Computed values

N_O with an additional F near the a-SiO2/a-InGaZnO4 interface, model 2, 1.5 Å deep in a-InGaZnO4, measured from interface 1 | r2SCAN (remark: one site in one model; one charge is only metastable; the glass itself may hold the carrier; the defect moves or rebonds away from this site; includes a wider rearrangement of the stack; an unsure charge correction; its depth differs with its charge; the same calculation in HSE06 missed its lab check) | transition level above valence band of amorphous InGaZnO4 (+3/+2): 1.64 eV
oxygen vacancy with incorporated sulfur near the interface between amorphous HfO2 and the amorphous InGaZnO4 beneath it, 5.7 Å deep in a-HfO2, measured from interface 1 | HISS (remark: one site in one model; one charge is only metastable; the passivant doesn't stay bonded at the defect; includes a wider rearrangement of the stack; an unsure charge correction; the same calculation in HSE06 missed its lab check) | transition level above valence band of amorphous InGaZnO4 (+6/0): 3.66 eV
substitutional N on an O site with added F near the amorphous Al2O3/amorphous InGaZnO4 interface, 6.5 Å deep in a-InGaZnO4, measured from interface 1 | HSE06 (remark: one site in one model; the glass itself may hold the carrier; includes a wider rearrangement of the stack; an unsure charge correction; its depth differs with its charge; this method missed its lab check) | transition level above valence band of amorphous InGaZnO4 (+4/+2): 2.01 eV